Relaxed structures from a DFT study of Be on Si's site next to Ge on Si's site in SiC (P63mc); 4H polytype, on the Si site with 4 C at 1.89 to 1.90 Å

They can include metastable forms, forms that only their symmetry keeps from distorting, and reference structures, such as a clean host or a free molecule. Many lattices were held, and may come from another functional. Learned potentials proposed many of the starting structures, and made any amorphous part.

A supercell with the defect (1 Be, 80 C, 1 Ge and 78 Si atoms, charge -2), relaxed in r2SCAN:
160
Lattice="-6.1558 10.6622 0 7.6948 -2.6655 -10.0772 -12.3116 -5.3311 0" pbc="T T T"
Si -3.084 0.006 -10.072
Si -0.002 0.001 -10.068
Si 6.157 -0.002 -10.075
C -6.155 -5.33 -8.189
C -3.078 -5.329 -8.19
C -7.694 -2.666 -8.188
C -4.618 -2.665 -8.191
C -1.539 -2.664 -8.191
C 1.539 -2.664 -8.189
C 4.615 -2.664 -8.193
C -9.234 0 -8.189
C -6.158 -0.002 -8.193
C -3.082 -0.001 -8.182
C 0.005 -0.001 -8.179
C 3.078 0 -8.19
C -10.774 2.667 -8.189
C -7.695 2.665 -8.192
C -4.621 2.662 -8.189
C -1.532 2.667 -8.175
C 1.54 2.665 -8.189
C -6.155 5.332 -8.193
C -3.078 5.338 -8.186
C -0.001 5.331 -8.191
Si -3.08 -3.551 -7.55
Si -0.001 -3.556 -7.558
Si -7.694 -0.888 -7.556
Si -4.619 -0.888 -7.55
Si -1.541 -0.887 -7.555
Si 1.54 -0.89 -7.553
Si 4.618 -0.889 -7.554
Si -9.233 1.779 -7.557
Si -6.15 1.777 -7.562
Si -3.08 1.782 -7.56
Si -0.003 1.78 -7.554
Si 3.078 1.777 -7.556
Si -7.693 4.443 -7.555
Si -4.614 4.44 -7.563
Si -1.545 4.443 -7.559
Si 1.536 4.443 -7.56
Si -3.079 7.104 -7.559
Si -0.005 7.107 -7.562
Si -4.617 -6.216 -7.546
Si -6.153 -3.555 -7.545
C -7.696 -6.219 -5.669
C -9.233 -3.554 -5.662
C -6.154 -3.555 -5.66
C -3.08 -3.545 -5.67
C -10.774 -0.888 -5.663
C -7.696 -0.889 -5.663
C -4.619 -0.888 -5.668
C -1.539 -0.886 -5.662
C 1.539 -0.888 -5.659
C -12.32 1.775 -5.671
C -9.236 1.778 -5.663
C -6.154 1.772 -5.669
C -3.077 1.777 -5.661
C 0.003 1.778 -5.657
C -10.773 4.445 -5.661
C -7.697 4.443 -5.67
C -4.619 4.443 -5.663
C -1.541 4.444 -5.66
C -6.159 7.109 -5.663
C -3.082 7.11 -5.661
Si -9.228 -5.333 -5.032
Si -6.149 -5.327 -4.988
Si -10.769 -2.666 -5.036
Si -7.686 -2.67 -5.031
Si -4.617 -2.67 -4.99
Si -1.547 -2.667 -5.033
Si -9.232 0.002 -5.037
Si -6.151 -0.003 -5.033
Si -3.083 -0.003 -5.034
Si -0.001 0 -5.035
Si -13.854 2.672 -5.035
Si -10.783 2.67 -5.043
Si -7.686 2.666 -5.044
Si -4.617 2.664 -5.041
Si -1.539 2.666 -5.039
Si -9.239 5.349 -5.004
Si -6.162 5.328 -5.035
Si -3.081 5.332 -5.039
Si -0.003 5.333 -5.039
Si -4.62 7.996 -5.036
C -4.618 -2.646 -3.153
C -12.316 -0.008 -3.15
C -10.832 2.634 -3.173
C -7.642 2.631 -3.171
C -4.607 2.663 -3.15
C -12.325 5.32 -3.151
C -9.229 5.402 -3.175
C -7.692 8.007 -3.151
C -9.239 -5.328 -3.147
C -10.77 -2.664 -3.148
C -7.693 -2.667 -3.149
C -9.235 0.001 -3.148
C -6.158 -0.006 -3.147
C -3.072 0.003 -3.147
C 0 0.003 -3.147
C -13.863 2.656 -3.149
C -1.535 2.665 -3.148
C -6.152 5.333 -3.146
C -3.078 5.327 -3.149
C -4.622 7.996 -3.148
Si -7.652 -4.46 -2.53
Si -10.768 -4.444 -2.52
Si -12.31 -1.78 -2.52
Si -9.221 -1.781 -2.52
Si -6.119 -1.805 -2.531
Si -3.112 -1.803 -2.532
Si -13.853 0.89 -2.522
Si -10.78 0.888 -2.522
Si -7.681 0.882 -2.524
Si -4.616 0.879 -2.525
Si -1.542 0.885 -2.52
Si -15.39 3.556 -2.524
Si -12.322 3.592 -2.533
Ge -9.243 3.601 -2.529
Si -6.147 3.553 -2.526
Si -3.075 3.551 -2.521
Be -10.77 6.237 -2.522
Si -7.729 6.221 -2.532
Si -4.621 6.217 -2.521
Si -6.164 8.884 -2.521
C -10.771 -4.442 -0.623
C -12.311 -1.778 -0.624
C -9.232 -1.777 -0.624
C -6.153 -1.778 -0.626
C -13.851 0.887 -0.625
C -10.772 0.889 -0.625
C -7.693 0.89 -0.624
C -4.616 0.888 -0.626
C -1.538 0.889 -0.623
C -15.389 3.554 -0.626
C -12.311 3.554 -0.627
C -9.233 3.556 -0.555
C -6.156 3.553 -0.626
C -3.077 3.553 -0.624
C -13.847 6.218 -0.626
C -10.769 6.219 -0.604
C -7.695 6.219 -0.626
C -4.616 6.219 -0.623
C -9.234 8.884 -0.627
C -6.155 8.886 -0.623
Si -10.769 -2.665 0.001
Si -7.685 -2.67 -0.009
Si -12.311 0.002 0
Si -9.232 0.001 -0.003
Si -6.155 -0.01 -0.006
Si -3.081 -0.011 -0.006
Si 0.001 0 -0.001
Si -13.843 2.671 -0.006
Si -4.619 2.663 -0.003
Si -15.378 5.334 -0.006
Si -6.166 5.334 -0.006
Si -3.077 5.332 0
Si -12.275 5.351 -0.025
Si -9.268 5.357 -0.006
Si -10.772 7.956 -0.024
Si -7.704 7.992 -0.01
Si -4.616 7.998 -0.003
